Computed values

monoclinic ZrCu2Te3 (C2/m) by PBEsol -> formation energy per atom -0.50 eV/atom
cubic V2Tb2O7 (Fd-3m) by r2SCAN -> formation energy per atom -3.25 eV/atom
hexagonal Cr3Li2SbO8 (P6_3mc) by r2SCAN+U -> formation energy per atom -2.25 eV/atom
rhombohedral Ni9U2Y (R-3m) by r2SCAN -> formation energy per atom -0.29 eV/atom
Cu2ZnMn3O8 (P4332) by r2SCAN+U -> formation energy per atom -1.59 eV/atom
orthorhombic Co6Fe5Si (Immm) by r2SCAN -> formation energy per atom -0.27 eV/atom
SrFe(PO4)F2 (P21/c) by r2SCAN+U -> formation energy per atom -2.90 eV/atom
MgZnSi2P4 (I-4) by HSE06 -> formation energy per atom -0.43 eV/atom
orthorhombic Gd2CaO4 (Pnma) by r2SCAN -> formation energy per atom -3.50 eV/atom
NbMo3 (Immm) by r2SCAN -> formation energy per atom -0.09 eV/atom
rock-salt ZrSe (Fm-3m) by r2SCAN -> formation energy per atom -1.17 eV/atom
orthorhombic Bi3GeS6 (Cmc2_1) by r2SCAN+rVV10 -> formation energy per atom -0.33 eV/atom
Ba4SnSb (I41/amd) by r2SCAN -> formation energy per atom -0.92 eV/atom
rhombohedral Sr3LiSbO6 (R-3c) by r2SCAN+rVV10 -> formation energy per atom -2.68 eV/atom
tetragonal SnIn2MgAs4 (I-42m) by r2SCAN+rVV10 -> formation energy per atom -0.38 eV/atom
BaCa2RhO5 (Immm) by r2SCAN -> formation energy per atom -2.45 eV/atom
trigonal CuGeAsS (P3m1) by r2SCAN+rVV10 -> formation energy per atom -0.25 eV/atom
monoclinic Ta3O6N (Cm) by r2SCAN+rVV10 -> formation energy per atom -2.83 eV/atom
orthorhombic ReScSi (Pnma) by r2SCAN -> formation energy per atom -0.69 eV/atom
orthorhombic Mn2Sr2O5 (Pbam) by r2SCAN+U -> formation energy per atom -2.61 eV/atom
orthorhombic MnBaF4 (Cmc2_1) by r2SCAN+U -> formation energy per atom -3.58 eV/atom
tetragonal Rh3Mg2Sc (P4/mmm) by r2SCAN -> formation energy per atom -0.71 eV/atom
rhombohedral YLaO3 (R3c) by r2SCAN -> formation energy per atom -3.75 eV/atom
orthorhombic HgPrCsTe3 (Cmcm) by r2SCAN+rVV10 -> formation energy per atom -1.21 eV/atom
Sc2NiAs (Amm2) by r2SCAN+rVV10 -> formation energy per atom -1.00 eV/atom
trigonal AlSiO3 (P-31m) by r2SCAN+rVV10 -> formation energy per atom -2.98 eV/atom
cubic YbBa2SbO6 (Fm-3m) by r2SCAN -> formation energy per atom -2.85 eV/atom
chalcopyrite SnCdP2 by HSEsol -> formation energy per atom -0.15 eV/atom; vs measured: formation enthalpy = -89.8 kJ/mol
Nd2Co2In (Cmmm) by r2SCAN -> formation energy per atom -0.26 eV/atom
rhombohedral CuGePSe (R3m) by r2SCAN -> formation energy per atom -0.20 eV/atom
tetragonal Al2CTe (I-42d) by r2SCAN -> formation energy per atom -0.26 eV/atom
monoclinic HgAg2SiSe2S2 (C2) by HSE06 -> formation energy per atom -0.40 eV/atom